BaVSn2F8 (space group P-1), (010) surface, 11.0 Å film
functional: vdW-DF2
maximum site-projected spin moment: 2.652 μB

BaMnAl3 (space group Pm-3m), Ca substituting for Ba, 1 in 8
functional: mBEEF
average DOS within approximately ±0.4 eV of the Fermi level: 0.355 states/eV per atom

B4P2AsSb (space group Cm), Ge substituting for As, 1 in 4
functional: PET-OMat-S+D3(BJ) (machine-learned potential)
substitution energy E_sub: 0.5 eV

monoclinic MnPt6Ni5 (space group #10)
functional: PBEsol+SOC
magnetic moment: 0.5 μB per atom

tetragonal LaRuNAs (space group #129), neutral missing La atom (VLa), supercell of 32 atoms
functional: DFT (PBEsol)
average DOS within approximately ±0.4 eV of the Fermi level: 0.422 states/eV per atom

TiMo3 (space group Immm)
functional: PET-MAD-S 1.6 (machine-learned potential)
atomic volume: 16 A^3/atom

cubic PdCu4Sb (space group #216)
functional: HSE06 hybrid DFT
average DOS within approximately ±0.4 eV of the Fermi level: 0.331 states/eV per atom

Ag2AlF5, film, in (010) orientation,, thickness: approx. 14 Å, indexing: ordered cell, substitution: Br for outermost F
functional: PBEsol+D3
E_vac − E_VBM: 6.3 eV

tetragonal BeCdSn2As4 (space group #121), neutral missing Be atom (VBe), supercell of 32 atoms
functional: SCAN
calculated energy of the lowest unoccupied state relative to the highest occupied state: 0.000 eV

TcP3 (space group Pnma)
functional: vdW-DF3-opt1
remark: doubtful: it includes the strain energy of another functional's geometry
formation energy from the elements: -0.5 eV/atom

orthorhombic Ca2VO3 (space group #71)
functional: AM05
maximum site-projected spin moment: 2.353 μB

triclinic CaGe2O5, Br at the O position (BrO) (site 1 of 5), 1 in every 20 substituted
functional: MACE-MPA-0 (machine-learned potential)
remark: doubtful
substitution energy E_sub: 3.9 eV

tetragonal PdAu4Ag3 (space group #139), (100) surface, 10.1 Å slab
functional: BEEF-vdW
average DOS within approximately ±0.2 eV of the Fermi level: 0.257 states/eV per atom

orthorhombic ZrTi2N4 (space group #63)
functional: r2SCAN+D3(BJ)
formation energy from the elements: -1.8 eV/atom

tetragonal VFeNiZn3 (space group #139)
functional: DFT (PBEsol)
remark: doubtful
average DOS within approximately ±0.4 eV of the Fermi level: 0.805 states/eV per atom
DOS spin polarization near EF: -39.13 %
maximum site-projected spin moment: 2.342 μB
enthalpy of mixing ΔH_mix from the P4/mmm end members VNi2Zn3 and VFe2Zn3: 53.32 meV per atom

orthorhombic TiW2NbO8 (space group #35), (100) surface, 10.1 Å slab
functional: DFT (PBEsol)
average DOS within approximately ±0.2 eV of the Fermi level: 0.376 states/eV per atom

tetragonal ZrV2Ru3 (space group #123), (110) surface, 8.4 Å slab
functional: r2SCAN meta-GGA
average DOS within approximately ±0.2 eV of the Fermi level: 1.042 states/eV per atom

orthorhombic BaZn5 (space group #63), Au at the Zn position (AuZn) (site 2 of 3), 1 in every 20 substituted
functional: r2SCAN+D4
average DOS within approximately ±0.4 eV of the Fermi level: 0.395 states/eV per atom

AgSbSe (space group Pnma), (010) surface, 8.6 Å film
functional: HSE06 hybrid DFT
remark: doubtful: it includes the strain energy of another functional's geometry
surface energy σ: 0.4 J/m²

monoclinic MgLaAu2Zn2 (space group #12)
functional: r2SCAN meta-GGA
bulk elastic modulus: 85 GPa

triclinic CuMnGaS3 (space group #1)
functional: PBEsol+DMFT
maximum dynamically screened moment of a d shell in the paramagnetic state: 4.698 μB
maximum instantaneous local moment of a d shell: 4.731 μB

Y3Sc2AlN6 (space group C2/m), (010) surface, 14.7 Å film
functional: r2SCAN meta-GGA
average nearest-neighbor distance ⟨dNN⟩: 2.170 angstrom
film thickness t from the outermost nuclear positions: 13.33 angstrom
shortest nearest-neighbor distance: 1.922 angstrom

V4Mo3 (space group R-3m)
functional: r2SCAN meta-GGA
a-axis length: 4.288 angstrom
unit-cell edge length c: 18.68 angstrom
density: 8.233 g/cm³
average nearest-neighbor distance ⟨dNN⟩: 2.619 angstrom
shortest nearest-neighbor distance: 2.611 angstrom

MgLa2CoC (space group P4/mmm), B substituting for C, 1 in 6
functional: BEEF-vdW
remark: doubtful: it includes the strain energy of another functional's geometry
substitution energy E_sub: 0.5 eV

hexagonal Mg2PtSn (space group #194), (11-20) surface, 11.5 Å slab
functional: r2SCAN meta-GGA
calculated energy band gap: 0.0 eV

BaSrCrO4 (space group P21/m), (110) surface, 8.0 Å film
functional: HSE06 hybrid DFT
E_vac − E_VBM: 4.0 eV

hexagonal CsY2TlSe4 (space group #187), (11-20) surface, 10.3 Å slab
functional: r2SCAN meta-GGA
E_vac − E_VBM: 4.3 eV

tetragonal ordered Ta7W0.5Mo0.5 (space group #123), neutral missing Ta atom (VTa) (site 4 of 5), 32 atoms per supercell, pure elements as reference
functional: DFT (PBEsol)
energy of formation: 3.3 eV

tetragonal Sr2As (space group #139), neutral As interstitial (As(i)), supercell of 30 atoms
functional: r2SCAN meta-GGA
remark: doubtful
cell spin magnetic moment: 0.078 μB
maximum site-projected spin moment: 0.054 μB

tetragonal BaIn2Te4 (space group #125), (101) surface, 10.9 Å slab
functional: HSE06 hybrid DFT
surface energy σ: 0.4 J/m²

tetragonal SrPd2Au4 (space group #139)
functional: r2SCAN meta-GGA
formation energy from the elements: -0.5 eV/atom

tetragonal NaI3O8 (space group #81), P at the O position (PO) (site 4 of 4), 6.25% P doping
functional: LAK
cell spin magnetic moment: 1 μB
maximum site-projected spin moment: 0.402 μB